Simulation summary

Within r²SCAN, HfNbMo4 (space group Cmmm) is found to have a heat of formation of -0.11 eV/atom.

Within r²SCAN, WPdPt2 (space group P4/mmm) is found to have a heat of formation of -0.25 eV/atom.

CaLaPtAg (space group Amm2) was studied in r²SCAN, where its bulk modulus K equals 61 GPa.

AcCu2GeSi (space group I4mm) was studied in r²SCAN, where its avg. Bader charge (Ac) equals 1.68 e, its avg. Bader charge (Cu) equals -0.23 e, its avg. Bader charge (Ge) equals -0.71 e and its avg. Bader charge (Si) equals -0.50 e.

Within r²SCAN, BaAgInSn2 (space group I4mm) is found to have an EFG V_zz (Ba) of 2.31 ×10²¹ V/m², a Ba quadrupolar asymmetry parameter η_Q of 0.00, an absolute value of eQV_zz/h at the barium nucleus of 13.2 MHz, a highest zero-field quadrupole resonance frequency of the Ba nuclei of 6.60 MHz, an EFG V_zz (Ag) of -2.53 ×10²¹ V/m² and an Ag quadrupolar asymmetry parameter η_Q of 0.00.

Within r²SCAN, CaBeB2O5 (space group P21/c) is found to have a C11 of 309 GPa, a C12 of 74.1 GPa, a C13 of 41.8 GPa, a C22 of 90.0 GPa, a C23 of 1.5 GPa and a C33 of 137 GPa.

Within r²SCAN, La8CuAu2 (space group C2/m) is found to have a spectral reflectance R(λ) at 450 nm of 63 %, a spectral reflectance R(λ) at 550 nm of 67 %, a spectral reflectance R(λ) at 633 nm of 68 % and a spectral reflectance R(λ) at 650 nm of 68 %.

Within r²SCAN, YPt5Sb (space group P4/mmm) is found to have an electron occupation of the 5p subshell per antimony atom of 3.3 and an occupied Sb 5p band centre relative to E_F of -5.20 eV.

Within r²SCAN, AgAsO3 (space group R-3) is found to have a ⟨V_Bader⟩(Ag) of 17.6 Å³, a ⟨V_Bader⟩(As) of 6.0 Å³ and a ⟨V_Bader⟩(O) of 12.0 Å³.

Within r²SCAN, Rh4Zn2GaSn (space group P4/mmm) is found to have a C11 of 325 GPa, a C12 of 123 GPa, a C13 of 149 GPa, a C33 of 305 GPa, a C44 of 100 GPa and a C66 of 76.6 GPa.

Cs3LaSm2Te6 (space group C2/m) was studied in r²SCAN+rVV10 shifted to the HSE06 gap, where its n(0) equals 2.45, its high-frequency dielectric constant ε_∞ equals 6.02, its n at 589 nm equals 2.76, its long-wavelength birefringence equals 0.121, its optical anisotropy Δn (589 nm) equals 0.226 and its direct absorption edge (α = 1 μm⁻¹) equals 2.65 eV.

LaGe3 (space group R-3m) was studied in r²SCAN, where its real relative permittivity (n² − k²) at 633 nm equals -6.8 and its Im(ε) at 633 nm equals 19.

Within r²SCAN, FeRh5 (space group C2/m) is found to have an ω_p of 5.56 eV, an rms band velocity at the Fermi level of 3.94 ×10⁵ m/s, an electrical resistivity times electron MFP of 7.00 ×10⁻¹⁶ Ω m², a min. plasma freq. of 4.21 eV, a maximum plasma frequency of 7.08 eV and an electrical resistivity times electron mean free path (ρ·λ) for transport along the best axis of 4.75 ×10⁻¹⁶ Ω m².

Within r²SCAN, Sc2SbS (space group R3m) is found to have a heat of formation of -1.50 eV/atom.

The 119Sn Mössbauer spectrum of AgAu14Sn (space group P4/mmm) was studied in r²SCAN, where its Sn Mössbauer shift δ (w.r.t. CaSnO3 or SnO2) equals 2.00 mm/s, its electric quadrupole splitting at the tin nucleus equals -0.13 mm/s, its EFG V_zz (Sn) equals 1.62 ×10²¹ V/m² and its Sn quadrupolar asymmetry parameter η_Q equals 0.00.

Within r²SCAN, YbRu (space group Pm-3m) is found to have an Yb spin moment magnitude (with SOC) of 0.53 Bohr magnetons.

K-struvite (KMgPO4·6H2O) was studied in HSE06, where its theoretical band-gap energy equals 6.62 eV.

Within r²SCAN, ScGaSn (space group Cmcm) is found to have a theoretical band-gap energy (incl. SOC) of 0.00 eV.

Cs2AlCl5 (space group P21/c) was studied in r²SCAN+rVV10, where its first-neighbor distance r(Al–Cl) equals 2.13 Å and its first-neighbor distance r(Cs–Cl) equals 3.27 Å.

BaAg2MgV2O8 (space group P-3) was studied in r²SCAN, where its EFG V_zz (Ag) equals 5.84 ×10²¹ V/m², its Ag quadrupolar asymmetry parameter η_Q equals 0.00, its EFG V_zz (Ba) equals -13.2 ×10²¹ V/m², its Ba quadrupolar asymmetry parameter η_Q equals 0.00, its absolute value of eQV_zz/h at the barium nucleus equals 75.1 MHz and its highest zero-field quadrupole resonance frequency of the Ba nuclei equals 37.5 MHz.

Within r²SCAN, Y8CuGa2 (space group C2/m) is found to have an electron occupation of the 4d subshell per yttrium atom of 2.1, an occupied Y 4d band centre relative to E_F of -1.26 eV, an electron occupation of the 3d subshell per copper atom of 9.7, an occupied Cu 3d band centre relative to E_F of -3.18 eV, an electron occupation of the 4s subshell per gallium atom of 1.2 and an occupied Ga 4s band centre relative to E_F of -6.32 eV.

Within r²SCAN, LaMg4Ga3 (space group P4/mmm) is found to have a d_NN(Ga–Ga) of 2.41 Å, a first-neighbor distance r(Mg–Ga) of 2.75 Å and a first-neighbor distance r(La–Ga) of 3.41 Å.

Cu6Zn8Si (space group R-3) was studied in r²SCAN, where its ⟨V_Bader⟩(Cu) equals 13.2 Å³, its ⟨V_Bader⟩(Zn) equals 14.4 Å³ and its ⟨V_Bader⟩(Si) equals 15.2 Å³.

Sc12Co6Sb (space group Im-3) was studied in r²SCAN, where its magnetization M equals 0.05 μB per atom.